Simulation summary

Within GGA-PBEsol, RbMg4P2Bi [P4/mmm] is found to have a CBM effective mass of 0.35 mₑ.

Within r²SCAN-L, AlNbO4 [F-43m] is found to have a CBM effective mass of 2.57 mₑ.

Within DFT-LDA, Ga₃Ca₄LiN₆ [Im-3m] is found to have a CBM effective mass of 0.26 mₑ.

ThCaRb₂O₄ [P2/m] was studied in r²SCAN+rVV10, where its CBM effective mass equals 0.66 mₑ.

Within rVV10, ordered In₀.₇₅Ga₀.₂₅S [R3m] is found to have a CBM effective mass of 0.10 mₑ.

Na2AuCuSe2 [C2/m] was studied in r²SCAN, where its CBM effective mass equals 0.32 mₑ.

ordered Cd₀.₂Hg₀.₄Zn₀.₄O [R3m] was studied in HISS+SOC, where its CBM effective mass equals 0.20 mₑ.

BeK₂Rb₂As₂ [R-3m] was studied in r²SCAN, where its CBM effective mass equals 0.29 mₑ.

Within r²SCAN+D3(BJ)-ATM+SOC, KTlRb₂H₄ [Cmmm] is found to have a CBM effective mass of 0.59 mₑ.

Within HSE, Ge6S2Te3Se [Cm] (remark: doubtful: it relaxed to a cell whose proportions differ from the given one's by over 8%) is found to have a CBM effective mass of 0.21 mₑ.

Within r²SCAN, BaAsH [P2₁/m] is found to have a CBM effective mass of 0.45 mₑ.

Within LMBJ, Ti₂MgSrO₆ [Fm-3m] is found to have a CBM effective mass of 0.77 mₑ.

ordered Cd₀.₈Zn₀.₂Se [I-4m2] was studied in GGA-PBEsol, where its CBM effective mass equals 0.06 mₑ.

Bi₂S₂Se [Immm] was studied in TASK, where its CBM effective mass equals 0.21 mₑ.

Within r²SCAN, Ca₆SSe₃Te₂ [C2/m] (remark: doubtful) is found to have a CBM effective mass of 0.39 mₑ.

Within r²SCAN, SnAgCsCl₆ [P312] is found to have a CBM effective mass of 1.24 mₑ.